Cs3Sb2Br9 (space group #164) by HSE06+D3 -> calculated least direct gap 2.36 eV [experimental value: band gap 2.36 eV (trigonal)]
AgTaO3 (space group R3c), on the r2SCAN structure by CAM-B3LYP -> calculated least direct gap 6.61 eV